TiTaN2 (titanium tantalum nitride) (R-3m, #166) by DFT (PBEsol) -> density of states within about 0.2 eV of the Fermi energy 0.412 states/eV per atom, mean carrier speed at the Fermi energy 8.391 10⁵ m/s
Sr2TiNbO6 (strontium titanium niobium oxide) (I4/m, #87) by AM05 -> density of states within about 0.2 eV of the Fermi energy 0.205 states/eV per atom
Si2CGe (R3m, #160), +0.5% biaxial strain in the (0001) plane by DFT (PBE) -> density of states within about 0.2 eV of the Fermi energy 0.200 states/eV per atom, average in-plane stress (tensile positive) 0.742 GPa
HfWN (Cm) by r2SCAN meta-GGA -> density of states within about 0.2 eV of the Fermi energy 0.293 states/eV per atom
CoCu2Al2 (R3m), +2% biaxial strain in the (0001) plane by DFT (PBE) -> density of states within about 0.2 eV of the Fermi energy 0.660 states/eV per atom, near-EF spin polarization -34.77 %, maximum local spin moment 1.019 μB, energy difference ΔE with respect to the unstrained lattice 6.635 meV per atom, average in-plane stress (tensile positive) 4.002 GPa
InBi intermetallic (F-43m, #216) by r2SCAN meta-GGA (remark: doubtful) -> density of states within about 0.2 eV of the Fermi energy 0.038 states/eV per atom
EuIn2Si2 (europium indium silicide) (P4mm, #99), +2.4% uniaxial strain along [001], other dimensions held by DFT (PBEsol) (remark: doubtful: the k-mesh, or the interpolation on it, may be too coarse) -> density of states within about 0.2 eV of the Fermi energy 0.456 states/eV per atom, near-EF spin polarization 53.42 %
ZrTi3Si4 (Pm), +1% biaxial strain in the (001) plane by rSCAN -> density of states within about 0.2 eV of the Fermi energy 0.279 states/eV per atom
CsCl-type RuSi, +2% biaxial strain in the (001) plane by DFT (PBEsol) -> density of states within about 0.2 eV of the Fermi energy 0.128 states/eV per atom, energy difference ΔE with respect to the unstrained lattice 16.76 meV per atom, average in-plane stress (tensile positive) 10.99 GPa
orthorhombic NiGe (Pnma, #62), +1.12% shear strain between [100] and [010] by DFT (PBEsol) -> density of states within about 0.2 eV of the Fermi energy 0.276 states/eV per atom, energy difference ΔE with respect to the unstrained lattice 0.630 meV per atom, τ_shear 1.353 GPa
HfRh3 (Pm-3m), at 4 GPa by DFT-LDA -> density of states within about 0.2 eV of the Fermi energy 0.866 states/eV per atom, mean carrier speed at the Fermi energy 4.378 10⁵ m/s
CdGeP2 (R3m, #160), on the lattice of PbGeP2 by r2SCAN+rVV10 -> density of states within about 0.2 eV of the Fermi energy 0.335 states/eV per atom, mean carrier speed at the Fermi energy 3.479 10⁵ m/s